Simulation summary

## LiNbO3 in R-3, R3 order with 57% unlike pairs
PBE results
remark: doubtful: it includes the strain energy of another functional's geometry
relative energy vs. R3c ordering: 111.0 meV per atom

## YNbSe$_2$Te$_2$ in P$\bar{6}$m2, pressure: 8 GPa
r2SCAN+D3(BJ) results
electronic DOS in a window of about ±0.2 eV centered on the Fermi energy: 0.859 states/eV per atom

## CsPbI$_2$Br in P4/mmm
LDA results
D$_{calc}$: 5.078 g/cc
mean nearest-neighbour distance: 3.235 Å
lattice parameter a: 6.180 Å
unit-cell parameter c: 5.769 Å
d$_{min}$(Pb–any atom): 2.885 Å

## SnGeS$_2$ in Cm
PW91 results
remark: doubtful: the gap is so narrow that the bands may be inverted
harmonic mean of the directional hole effective masses: 0.243 m0

## Ge$_2$Al$_2$Te$_5$ in P$\bar{3}$m1
LDA results
bulk modulus B$_0$: 40 GPa

## CsAsBr4 in Cmmm
PET-OMAD-S (machine-learned potential) results
mean atomic volume: 39.6 Å^3/atom

## sodium tantalum oxide (NaTa$_3$O$_8$) in Pmmn
HSEsol results
calculated minimum direct energy gap: 4.606 eV

## wurtzite AlN in P6$_3$mc, +1.5% (0001) biaxial strain
PBEsol results
lowest ω$_{opt}$(Γ) (< 0 if imaginary): 240.2 1/cm
average high-frequency dielectric constant: 4.622
observed: unstrained AlN (P63mc): electronic permittivity 4.6